Calculated properties

Cl2 Ni3 O10 Se4(021) surface (No. 12), terminated by O (out of SeO) over Se (out of SeO) and NiO2Cl by r²SCAN+U → local magnetic moment of the topmost Ni atoms 1.67 μB
ordered CdTe0.25Se0.75 (No. 215), Te_Se, under the most favorable growth conditions for the defect by r²SCAN+rVV10 with HSE06 band edges → defect formation energy with E_F halfway between the VBM and CBM 0.03 eV
alpha-antimony(III) telluride(01-18) surface, terminated by Te over Sb, from the bulk band edges by r²SCAN+rVV10 → IP 4.6 eV
Y3GaS6 (Cmc21), S on Ga's site by r²SCAN with HSE06 band edges → number of singly occupied orbitals in the +3 charge state 0.00, number of singly occupied orbitals in the +2 charge state 1, number of singly occupied orbitals in the +1 charge state 0.00, number of singly occupied orbitals in the 0 charge state 1, number of singly occupied orbitals in the -1 charge state 0.00, number of singly occupied orbitals in the -3 charge state 0.00
Ba1 La2 O5 Pt1 (No. 127), N_O, Wyckoff position 8k (0.36, 0.86, 0.25) by r²SCAN with HSE06 band edges → (0/+1) donor level above the valence band 1.05 eV, donor ionization energy (0/+1) 2.62 eV, acceptor ionization energy (-1/0) 1.42 eV, (-1/0) acceptor level below the conduction band 2.25 eV
In1 La3 O6 (No. 36), Zr_La, Wyckoff site 8b, x = 0.2, y = 0.39, z = 0.04, growth conditions minimizing the defect formation energy by r²SCAN with HSE06 band edges (remark: further charges may be stable) → defect formation energy with E_F halfway between the VBM and CBM 0.44 eV
ordered In0.875Al0.125Sb(110) surface (No. 216), terminated by In3AlSb4 over In4Sb4, from the bulk band edges by HSE06 → IP 4.9 eV
1T-zirconium(IV) sulfide (No. 164), Cl_S, under the most favorable growth conditions for the defect by r²SCAN+rVV10 with HSE06 band edges (remark: further charges may be stable) → formation energy in the +1 charge state with the Fermi level at the valence band maximum -1.17 eV, formation energy in the 0 charge state with the Fermi level at the valence band maximum 0.49 eV
wurtzite ZnS (P63mc), Fe on Zn's site by HSE06 → 300 K emission peak width (FWHM) for capture of a CBM electron by the +1 charge state 0.34 eV
strontium magnesium tungstate (Sr2MgWO6) (No. 87), V_W by r²SCAN with HSE06 band edges → number of singly occupied orbitals in the -5 charge state 1, number of singly occupied orbitals in the -6 charge state 0.00
Ca1 In4 Pd1(010) surface (No. 63), terminated by half a layer of In over In by r²SCAN → work function 4.1 eV
In1 Sb1 Se3(102) surface (No. 62), terminated by Se over InSbSe, from the bulk band edges by r²SCAN+rVV10 → IP 5.9 eV
wurtzstannite Cu2HgGeS4, Cr_Cu by r²SCAN with HSE06 band edges → number of singly occupied orbitals in the +1 charge state 4, number of singly occupied orbitals in the 0 charge state 5
m-hafnia, Ba_Hf–F_O pair by HSE06 (remark: shallow levels aren't counted) → q_min (most negative stable charge) -3 e
chalcopyrite ZnSiSb2, P_Si, under the most favorable growth conditions for the defect by r²SCAN+rVV10 with HSE06 band edges → formation energy in the +1 charge state with the Fermi level at the valence band maximum 1.02 eV, formation energy in the 0 charge state with the Fermi level at the valence band maximum 1.66 eV, formation energy in the -1 charge state with the Fermi level at the valence band maximum 2.57 eV, formation energy in the -2 charge state with the Fermi level at the valence band maximum 3.85 eV
C6H2Cl3OTl (C2/c), (20-1) surface, ending in Cl over TlHOCl by r²SCAN+rVV10 → surface energy σ 0.2 J m⁻²
BaIrSbO6 (P312), (10-11) surface, ending in 2 O over Ir, from the bulk band edges by r²SCAN → conduction band minimum below the vacuum level 5.2 eV
Ag1 Cu1 Hg1 Se4 Si1 (No. 82), H_i by r²SCAN with HSE06 band edges → (0/+1) donor level above the valence band 0.84 eV, donor ionization energy (0/+1) 0.01 eV
Ag2 Cd1 Si1 Te4 (No. 121), neutral V_Te, at the Te-rich extreme by r²SCAN+rVV10 → E_f 1.8 eV
As1 La1 Mo1 O1(102) surface (No. 129), terminated by MoO over As by r²SCAN → surface energy σ 1.1 J m⁻²
Mg2ZnO3 (Cmc21), Al on Mg's site by r²SCAN with HSE06 band edges → (0/+1) donor level above the valence band 4.19 eV, donor ionization energy (0/+1) 0.11 eV
octalithium plumbate (Li8PbO6) (No. 148), Cl_O by r²SCAN with HSE06 band edges (remark: further charges may be stable) → number of singly occupied orbitals in the +1 charge state 0.00, number of singly occupied orbitals in the 0 charge state 1
2H-MoS2 (P63/mmc), Hf on Mo's site by r²SCAN+rVV10 with HSE06 band edges → zero-phonon line for hole capture in charge state -2 0.78 eV, Franck–Condon relaxation energy on hole trapping by the -2 charge state 0.01 eV, E_em (radiative h⁺ capture, initial charge -2) 0.76 eV, PL FWHM (300 K, hole capture, initial charge -2) 0.06 eV
F4 La2 S2 Sr1 (No. 139), S_F by r²SCAN with HSE06 band edges → number of singly occupied orbitals in the +1 charge state 0.00, number of singly occupied orbitals in the 0 charge state 1, number of singly occupied orbitals in the -1 charge state 0.00